Computed values

When the surface reaction NH3(ads) + Br(ads) → NH2(ads) + HBr(ads) on Mo(321) bearing 6.3 preadsorbed Br per nm² (1.11 nm² cell) is calculated with harmonic transition-state theory on optB88-vdW//rev-vdW-DF2 (remark: the same calculation in rev-vdW-DF2 missed its lab check on clean surfaces' barriers), the log10 of the backward rate constant in site⁻¹ s⁻¹ at 300 °C and unit coverages is 7.7. When the ligand transfer F* + Ga(CH3)3 → CH3* + GaF(CH3)2, which hands CH3 to a top Zr atom (originally bonded to 6 F) on (-111) crystal plane of beta-phase ZrF4, as a surface (1.80 nm² cell) is calculated with HSE06-D3(BJ)//r2SCAN+rVV10 (remark: not checked against measurements), the energy of the lowest-energy bound state located relative to the separated reactants is -0.76 eV and the reaction energy from the most strongly bound state found to the separated products is 1.85 eV. We ran DD-r2SCAN on an oxygen interstitial in monoclinic zirconia (net spin 1 μB at charge -1 and 0 μB at charge -2) (remark: one charge is never the lowest (negative U); such values missed their lab check) and found that its energy released on relaxing charge state -1 from the equilibrium geometry of charge state -2 to its own is 1.59 eV, its HR factor, q = -1, starting at the q = -2 geometry is 46, its effective phonon energy ħΩ in charge state -1, along the -1/-2 configuration coordinate is 31 meV, its energy released on relaxing charge state -2 from the equilibrium geometry of charge state -1 to its own is 1.91 eV, its HR factor, q = -2, starting at the q = -1 geometry is 52 and its effective phonon energy ħΩ in charge state -2, along the -1/-2 configuration coordinate is 33 meV. When cadmium at the scandium position in bixbyite scandium oxide (on the 8a site with 6 O neighbours at a mean 2.12 Å) is calculated with r²SCAN (remark: this charge state isn't settled), the Bader charge of the Cd atom in charge state +1 is 1.44 e and the Bader charge of the Cd atom in charge state -1 is 1.30 e. We ran r2SCAN ΔSCF on the vacancy–hydrogen complex (V_O–H_i) in wurtzite beryllium oxide (P6_3mc) (charge +1, atom: O with 4 Be at 1.58 to 1.68 Å, 2.7 Å from the defect) (remark: such values missed their lab check; the H fills the vacancy) and found that its change in oxygen 1s binding energy from its perfect-crystal value is 0.80 eV, its O 1s initial-state CLS vs. defect-free bulk is 0.83 eV and its final-state contribution to the O 1s core-level shift relative to the perfect crystal is -0.03 eV. We ran RPBE//rev-vdW-DF2 on the surface reaction Al(N(CH3)2)F(ads) → AlF(ads) + N(CH3)2(ads) on RuAl(110) with Al/Ru termination and found that its ETS − EIS, with the adsorbed reactant as initial state is 0.64 eV. We ran r²SCAN on cleavage along the (310) plane of cubic Si (silicon) (Fd-3m) (a cut that shares one atomic plane's atoms between the two sides) (remark: this cut was chosen for its relaxed work, and a flat one may break fewer bonds) and found that its normal traction Tn at rigid opening δ = 1.05 Å is 28.0 GPa, its normal traction Tn at rigid opening δ = 1.4 Å is 18.1 GPa, its normal traction Tn at rigid opening δ = 1.9 Å is 9.80 GPa, its normal traction Tn at rigid opening δ = 2.6 Å is 2.68 GPa and its normal traction Tn at rigid opening δ = 3.6 Å is 0.71 GPa. We ran PBEsol on substitutional Ta on the Ni site at the Σ3 (111)[1-10] symmetric tilt grain boundary of CsCl-type NiAl (one solute atom per 0.57 nm²) (remark: not checked against measurements) and found that its segregation energy at the most stable site, relative to a substitutional site in bulk NiAl (negative = favorable segregation) is -0.66 eV. When an intermediate in the gas-phase ligand metathesis Sc(CH3)2Cl + Al(CH3)3 → Sc(CH3)3 + Al(CH3)2Cl (singlet, with both the old and the new bonds) is calculated with ωB97M-V//ωB97X-D3(BJ) (remark: not checked against measurements), the enthalpy at 298 K with respect to the infinitely separated reactants is -138.2 kJ/mol. We ran PBEsol ΔSCF on r2SCAN+rVV10 geometries on an F atom (in CF2; bonded to C; one of 2 alike) of reacted CF2 (turned into CF3 (with F from the slab, on Si)) on α-cristobalite SiO2(101) slab with a surface F density of 4.9 atoms/nm² (coverage 0.61 per nm²) (remark: its lab check passed, but had no case like this; other products may be lower) and found that its BE(F 1s) relative to E_vac of the surface prior to adsorption (single-line experimental calibration) is 693.64 eV. When a Zn atom (bonded to 4 O; 2.94 Å from the defect) at an O vacancy with one H 4.2 Å away (charge -1; as H on metal; the missing O was bonded to 4 Zn; the metals nearest to the vacant site are Zn at 1.5 Å, Zn at 1.7 Å, In at 2.1 Å, Zn at 2.7 Å and Zn at 3.3 Å) in amorphous multicomponent oxide with In, Ga and Zn cations in a mole ratio of 1:1:4 is calculated with LAK on r2SCAN geometries (remark: such values missed their lab check; a learned potential made the glass; it may ionize in a larger cell; metals trap two of the electrons, and in HSE06 such forms are almost never as stable as charge +1), the ⁶⁷Zn quadrupolar coupling constant C_Q is -14.8 MHz. We ran HSE06 ΔSCF on r2SCAN geometries on an O atom (neighbours Ga at 1.81 Å (which has 4 O), Ga at 1.86 Å (4 O); 3.0 Å from the defect) at interstitial H (charge -1; as H on metal; nearest metals In at 1.8 Å, Zn at 1.9 Å, Ga at 2.3 Å, In at 2.6 Å and In at 3.5 Å) in amorphous multicomponent oxide with In, Ga and Zn cations in a mole ratio of 2:3:1 (remark: not checked against measurements; a learned potential made the glass; usually not the lowest form at this charge; includes a lasting rearrangement of the glass; without the cell's charged background, about 0.2 eV higher per unit of positive charge) and found that its O 1s core-level binding energy shift relative to the O average in the defect-free film is -0.33 eV. When a Zn atom (bonded to 4 O at 1.86 to 2.21 Å; 2.7 Å from the defect's centre; 1.2 Å into the amorphous InGaZnO4 from the interface) at an O vacancy with added N (charge +5; 2.8 Å into the amorphous InGaZnO4 from the interface) in a stack of amorphous InGaZnO4 capped with amorphous SiO2 (model no. 2) is calculated with HSE06 ΔSCF (remark: atoms' shifts narrowly missed their lab check; one small model of the interface; includes a wider rearrangement of the stack; an unsure alignment; atoms move off their sites; the defect has rebonded away from its first site), the Zn 2p CLS vs. the same atom with the defect absent is 1.48 eV. We ran r2SCAN ΔSCF on an In atom (with a share of the trapped electrons; neighbours O at 2.06, 2.22, 2.22 and 2.25 Å; nearest metal In at 2.84 Å; 2.06 Å from the defect) at an O vacancy with one H 2.9 Å away (charge -1; as H on metal; the missing O was bonded to 2 Ga and 1 Zn; the metals nearest to the vacant site are In at 2.1 Å, In at 2.1 Å, Zn at 2.2 Å, Zn at 3.3 Å and Ga at 3.4 Å) in amorphous multicomponent oxide with In, Ga and Zn cations in a mole ratio of 2:1:2 (remark: not checked against measurements; a learned potential made the glass; it may ionize in a larger cell; metals trap two of the electrons, and in HSE06 such forms are almost never as stable as charge +1; includes a lasting rearrangement of the glass; without the cell's charged background, about 0.2 eV higher per unit of positive charge) and found that its In 3d core-level binding energy shift relative to the In average in the defect-free film is -0.41 eV. We ran rev-vdW-DF2 on Hf(NH2)I(a) → HfI(a) + NH2(a), HfN(100), Hf/N termination and found that its breaking Hf-N bond distance at the TS is 3.19 Å, its magnitude of the imaginary vibrational wavenumber at the saddle point, slab kept rigid is 140 cm⁻¹, its net adsorbate charge at the transition state from Bader analysis is -0.63 e and its ZPE correction to Ea,fwd is -0.01 eV. When an ordered monolayer of the carboxylic acid C7HF5O2 (R-COOH → RCOO* + ½ H2, R = pentafluorophenyl) on (111) face of bare nickel (2.75 molecules per nm², 1 per cell) is calculated with BEEF-vdW on rev-vdW-DF2 geometries (remark: not checked against measurements), the SAM formation energy per molecule vs the unfunctionalized surface and gas-phase precursor (negative if exothermic) is -0.95 eV and the work function Φ of the uncoated substrate is 5.27 eV. When the reaction AlH2(N(CH3)2)* → AlH2* + N(CH3)2* on Al/Cu-terminated η2-CuAl(001) (axes b < c < a) is calculated with optB88-vdW//rev-vdW-DF2 (remark: this method puts whole depositions too far uphill), the ΔEr (each adsorbed species calculated separately) is 0.45 eV. We ran ωB97M-V//r2SCAN+rVV10 on the reaction Zr(C2H5)2* + F* + Zn(C2H5)2(g) → Zr(C2H5)3* + ZnF(C2H5)(g) at a top Zr atom (originally bonded to 6 F; already out on the surface, 6.4 Å from its lattice site) on m-ZrO2(-111) fluorinated to 18.0 F per nm² (in a rebuilt form of the surface, 1.33 nm² cell) (remark: not checked against measurements; the last uptake includes an O atom's return to its site; the surface has many rebuilt forms, and lower ones may exist; the surface is metastable, as it has a lower form) and found that its ΔE of ligand uptake is 1.32 eV. When ZnEt2 adsorbed on amorphous Si3N4 with 4.3 F and 4.3 NH per nm² (coverage 0.86 per nm², intact) is calculated with RPBE-D3//r2SCAN+rVV10 (remark: not checked against measurements; one small patch, and a learned potential made the glass; the surface is metastable, as it has a lower form), the binding energy to the surface (negative if bound) is -0.73 eV. We ran LAK on r2SCAN geometries on a Zn atom (bonded to 5 O; 3.49 Å from the defect) at an O vacancy (charge 0; the missing O was bonded to 2 In and 2 Zn; nearest metals Zn at 1.5 Å, In at 1.9 Å, In at 2.0 Å, Zn at 2.9 Å and Zn at 3.5 Å) in amorphous multicomponent oxide with In, Ga and Zn cations in a mole ratio of 5:1:3 (remark: such values missed their lab check; a learned potential made the glass; the structure isn't a minimum in HSE06) and found that its ⁶⁷Zn quadrupolar coupling constant C_Q is 18.9 MHz. We ran r²SCAN on orthorhombic Pmc2₁ MgZnO2 with Sn at 2.6×10²¹ cm⁻³ on 12.5% of Zn sites (ordered alloy, periodic array of neutral dopants, at the undoped r2SCAN lattice, site symmetry m) (remark: not checked against measurements; the host is distorted throughout the cell) and found that its interatomic distance from Sn averaged over its first nearest neighbors (1NN) is 2.283 Å, its distance from Sn to its closest neighboring atom is 2.112 Å, its largest distance from Sn to a nearest neighbor is 2.783 Å, its magnitude of the Sn off-centring from the lattice site is 0.11 Å and its average first-shell distance around the replaced atom in the undoped lattice is 1.982 Å. When molybdenum at the silicon position in orthorhombic RhSi (rhodium silicide) (Pnma) is calculated with r²SCAN, the QTAIM atomic charge q(Mo) is 1.00 e, the Mo magnetic moment is 0 μB, the relaxation volume is 7.1 Å3, the minimum Mo-Rh distance is 2.41 Å and the minimum Mo-Si distance is 2.68 Å. When CH2(ads) on Ru(0001) precovered with cyclopentadienyl (Cp) groups at 1.9 per nm² (1.59 nm² cell) is calculated with rev-vdW-DF2, the adsorbate net charge from Bader charge analysis is -0.50 e, the adsorbate-induced work function change is -0.07 eV and the highest unscaled harmonic adsorbate frequency ω_max is 2936 cm⁻¹. We ran r2SCAN on HSE06 geometries on the strontium–copper complex (Sr_Hf–Cu_i) in baddeleyite-type hafnium oxide (charge 0, spin 1/2, about C1 symmetry, nucleus: O with 1 Cu at 1.90 Å, 2 Hf at 2.11 to 2.12 Å and 1 Sr at 2.42 Å, 1.9 Å from the atom with the most spin) (remark: in a test radical the isotropic part was over 25% off the all-electron value) and found that its ¹⁷O A_iso is -33.3 MHz and its ¹⁷O anisotropic HFCC A_aniso (A∥ = A_iso + 2A_aniso) is -18.4 MHz. We ran r²SCAN on an O atom (bonded to 3 In and 1 Ga; 1.71 Å from the defect) at an O vacancy (charge +2; the missing O was bonded to 2 In and 1 Ga; nearest metals In at 2.0 Å, In at 2.1 Å, Ga at 2.4 Å, In at 2.9 Å and Ga at 3.4 Å) in a-InGaO (In:Ga = 2:1) (remark: not checked against measurements; a learned potential made the glass; includes a lasting rearrangement of the glass; without the cell's charged background, about 0.2 eV higher per unit of positive charge; with the core hole its sign may differ) and found that its O 1s binding energy shift in the initial-state approximation, relative to the O mean in the pristine film is 0.05 eV and its initial-state oxygen 1s core-electron binding energy minus that of the same atom without the defect is -0.04 eV. When an O atom (of a hydroxyl; neighbours Ga at 2.02 Å (which has 5 O), In at 2.16 Å (5 O), In at 2.27 Å (6 O); H at 0.996 Å; 1.0 Å from the defect) at an O vacancy holding two H (charge +2; as one H on metal and a hydroxyl; the missing O was bonded to 2 In, 1 Ga and 1 Zn; nearest metals Zn at 1.8 Å, Ga at 1.9 Å, In at 2.8 Å, In at 2.8 Å and In at 3.2 Å) in amorphous multicomponent oxide with In, Ga and Zn cations in a mole ratio of 3:2:1 is calculated with LAK on r2SCAN geometries (remark: such values missed their lab check; a learned potential made the glass), the nuclear quadrupole coupling constant C_Q of ¹⁷O is -4.80 MHz and the electric field gradient asymmetry parameter is 0.57. We ran r2SCAN with HSE06 band edges on interstitial aluminum in sinoite (disilicon dinitride oxide) (remark: a lower state may be missing; an unsure finite-size correction; the host's gap may be too narrow) and found that its (3−/2−) charge transition level below the CBM is 1.01 eV. When the removal of one surface atom as GaBr(g) on initially clean GaAs(110) with 6.7 adsorbed HBr molecules per nm² (1.35 nm² cell) is calculated with r2SCAN+rVV10 (remark: not checked against measurements; a rebuilt layer, which a real surface needn't reach; an upper bound), the lowest-energy removal cost among the sites examined, any ligands taken off the surface is 2.40 eV. When gold diffusion via vacancies in cubic W (tungsten) (Pm-3n) (on W's site, paired with a vacancy of W) is calculated with PBEsol on r2SCAN geometries (remark: the same calculation in r2SCAN missed its lab check on differences between solutes), the diffusion activation energy at the equilibrium vacancy concentration is 6.66 eV and the extrinsic diffusion activation energy (fixed vacancy concentration) is 2.91 eV. We ran ωB97M-V/C-PCM//B3LYP-D4 on the aqueous oxidation of the Si-Si bond of Si(NH2)3-SiH3 (a cluster model of silicon-rich nitride) by H2O2 (3 further explicit waters, etchant at 1 mol/L, multistep oxidation) (remark: this method missed its lab check) and found that its Gibbs free energy of activation ΔG‡ at 25 °C for the greatest climb from the reactants or any previously reached minimum is 52.6 kJ/mol and its common logarithm of the transition-state theory (TST) rate per bond per second in 1 molar etchant at 25 °C is 3.6. When Ga on Ti's site in TiSi (Pnma) (rich limits set by the pure elements or spontaneous vacancies, ignoring other compounds) is calculated with r²SCAN (remark: not checked against measurements), the defect formation energy of dissolved Ga, Ti-rich chemical potentials, bulk Ga reference is 3.85 eV and the defect formation energy of dissolved Ga, Si-rich chemical potentials, bulk Ga reference is 2.24 eV. When an O atom (bonded to 2 Ga and 1 Zn; 3.49 Å from the defect) at interstitial H (charge -1; as H on metal; nearest metals Zn at 1.7 Å, Zn at 1.8 Å, Ga at 3.0 Å, Ga at 3.1 Å and Ga at 3.1 Å) in a-GaZnO (Ga:Zn = 1:1) is calculated with LAK on r2SCAN geometries (remark: such values missed their lab check; a learned potential made the glass; usually not the lowest form at this charge), the nuclear quadrupole coupling constant C_Q of ¹⁷O is 4.98 MHz.